First-principles data

Task: estimate the DFT (PBE) result for B2 CoAl (Pm-3m) (remark: doubtful).
Answer: Fermi-surface average of v$_{F}$ 2.914 10⁵ m/s

Q: What does DFT (LDA) give for ordered Ta$_{0.5}$Nb$_{0.5}$Ru (P4/mmm) (remark: doubtful)?
A: The Fermi-surface average of v$_{F}$ is 3.685 10⁵ m/s.

Q: What does DFT (PBE) give for CsCl-type PdMg (Pm$\bar{3}$m) (remark: doubtful)?
A: The Fermi-surface average of v$_{F}$ is 7.900 10⁵ m/s.

Task: estimate the DFT (PBE) result for BaSi (Cmcm) (remark: doubtful).
Answer: Fermi-surface average of v$_{F}$ 2.599 10⁵ m/s

Task: estimate the DFT (LDA) result for TiS2 (P-3m1).
Answer: Fermi-surface average of v$_{F}$ 3.567 10⁵ m/s

Q: What does DFT (PBE) give for BiZnHgBr (P3m1) (remark: doubtful)?
A: The Fermi-surface average of v$_{F}$ is 3.420 10⁵ m/s.

Q: What does DFT (PBEsol) give for InAlCO (P3m1) (remark: doubtful)?
A: The Fermi-surface average of v$_{F}$ is 3.983 10⁵ m/s.

Q: What does optB88-vdW give for HfZrN2 (P-6m2) (remark: doubtful)?
A: The Fermi-surface average of v$_{F}$ is 4.717 10⁵ m/s.

Q: What does DFT (LDA) give for InGaNAs (R3m) (remark: doubtful)?
A: The Fermi-surface average of v$_{F}$ is 3.783 10⁵ m/s.

Task: estimate the PBE+D3 result for CrB-type SrSi (Cmcm) (remark: doubtful).
Answer: Fermi-surface average of v$_{F}$ 3.611 10⁵ m/s

Task: estimate the DFT (PBEsol) result for AgAu (P$\bar{6}$m2).
Answer: Fermi-surface average of v$_{F}$ 12.46 10⁵ m/s

Task: estimate the DFT (PBE) result for TiCu$_{2}$Co (P4mm).
Answer: Fermi-surface average of v$_{F}$ 2.798 10⁵ m/s

Task: estimate the DFT (LDA) result for AgAuPt$_{2}$ (C2/m) (remark: doubtful).
Answer: Fermi-surface average of v$_{F}$ 6.414 10⁵ m/s

Task: estimate the DFT (PBEsol) result for InAlNSb (P3m1) (remark: doubtful).
Answer: Fermi-surface average of v$_{F}$ 4.004 10⁵ m/s

Q: What does WC give for AuCu3-type In$_{3}$Sc (remark: doubtful)?
A: The Fermi-surface average of v$_{F}$ is 6.010 10⁵ m/s.

Q: What does DFT (PBE) give for Ti$_{2}$Ni (Fm$\bar{3}$m) (remark: doubtful)?
A: The Fermi-surface average of v$_{F}$ is 2.030 10⁵ m/s.

Task: estimate the DFT (LDA) result for TiS (P$\bar{6}$m2).
Answer: Fermi-surface average of v$_{F}$ 2.287 10⁵ m/s

Q: What does optB86b-vdW give for YSn3 (Pm-3m)?
A: The Fermi-surface average of v$_{F}$ is 7.000 10⁵ m/s.

Task: estimate the DFT (PBE) result for CsCl-type CuPd.
Answer: Fermi-surface average of v$_{F}$ 4.135 10⁵ m/s

Q: What does AM05 give for Cu3Ni (Pm-3m) (remark: doubtful)?
A: The Fermi-surface average of v$_{F}$ is 4.870 10⁵ m/s.

Q: What does LDA (VWN) give for ZrSSe (R3m)?
A: The Fermi-surface average of v$_{F}$ is 1.853 10⁵ m/s.

Task: estimate the WC result for CdI2-type PdTe$_{2}$ (remark: doubtful).
Answer: Fermi-surface average of v$_{F}$ 6.140 10⁵ m/s

Q: What does r2SCAN+rVV10 give for Mo$_{2}$Nb (P$\bar{3}$m1) (remark: doubtful)?
A: The Fermi-surface average of v$_{F}$ is 7.686 10⁵ m/s.

Task: estimate the DFT (LDA) result for AuCu3-type YIn3 (Pm-3m) (remark: doubtful).
Answer: Fermi-surface average of v$_{F}$ 6.875 10⁵ m/s